Calculated properties

Al2In4AgLi5Te12 [C2, No. 5]
functional: r2SCAN with the gap of HSE06, with independent particles
thin-film extinction coefficient (k) at λ = 248 nm: 1.56
index of refraction of the film at 248 nm: 2.79

GaBa3O5 [I4/mcm, No. 140]
functional: r2SCAN, with independent particles
thin-film extinction coefficient (k) at λ = 248 nm: 0.01
index of refraction of the film at 248 nm: 2.21

V2MgN3 [P6_3/mcm, No. 193]
functional: r2SCAN, with independent particles
thin-film extinction coefficient (k) at λ = 248 nm: 2.01
index of refraction of the film at 248 nm: 2.71

Ir7PtBi6Sb3S7 [R3]
functional: r2SCAN+rVV10 with the gap of HSE06, with independent particles
thin-film extinction coefficient (k) at λ = 248 nm: 2.64
index of refraction of the film at 248 nm: 2.82

Bi6O6TeCl4 [I4/mmm]
functional: r2SCAN with the gap of HSE06, with independent particles
thin-film extinction coefficient (k) at λ = 248 nm: 1.49
index of refraction of the film at 248 nm: 2.86

V3TaO10 [Pc, No. 7]
functional: r2SCAN+U with the gap of HSE06, with independent particles
thin-film extinction coefficient (k) at λ = 248 nm: 1.49
index of refraction of the film at 248 nm: 2.72

NbTiBa2O6 [Fm-3m, No. 225]
functional: r2SCAN, with independent particles
thin-film extinction coefficient (k) at λ = 248 nm: 0.99
index of refraction of the film at 248 nm: 2.73

Re3B [R-3c, No. 167]
functional: r2SCAN, with independent particles
thin-film extinction coefficient (k) at λ = 248 nm: 3.23
index of refraction of the film at 248 nm: 2.64

gallium vanadate [P2/c, No. 13]
functional: r2SCAN+U with the gap of HSE06, with independent particles
thin-film extinction coefficient (k) at λ = 248 nm: 1.45
index of refraction of the film at 248 nm: 2.20

Sr3SnTe4 [Pm-3m]
functional: r2SCAN+rVV10 with the gap of HSE06, with independent particles
thin-film extinction coefficient (k) at λ = 248 nm: 1.51
index of refraction of the film at 248 nm: 2.42

AlGa3Cd4Ag4Te6Se6 [P1, No. 1]
functional: r2SCAN with the gap of HSE06, with independent particles
thin-film extinction coefficient (k) at λ = 248 nm: 1.60
index of refraction of the film at 248 nm: 2.79

PdSb4O6 [Fd-3m, No. 227]
functional: r2SCAN+rVV10 with the gap of HSE06, with independent particles
thin-film extinction coefficient (k) at λ = 248 nm: 1.36
index of refraction of the film at 248 nm: 2.02

Bi2CdIr2Th [P-4m2, No. 115]
functional: r2SCAN+rVV10, with independent particles
thin-film extinction coefficient (k) at λ = 248 nm: 2.56
index of refraction of the film at 248 nm: 2.53

perovskite strontium molybdate(IV) [Pm-3m, No. 221]
functional: r2SCAN, with independent particles
thin-film extinction coefficient (k) at λ = 248 nm: 0.54
index of refraction of the film at 248 nm: 2.58

BiLa5SrSe7 [P1, No. 1]
functional: r2SCAN with the gap of HSE06, with independent particles
thin-film extinction coefficient (k) at λ = 248 nm: 1.92
index of refraction of the film at 248 nm: 2.60

TaZr3LiN6 [Ia-3, No. 206]
functional: r2SCAN with the gap of HSE06, with independent particles
thin-film extinction coefficient (k) at λ = 248 nm: 1.56
index of refraction of the film at 248 nm: 2.80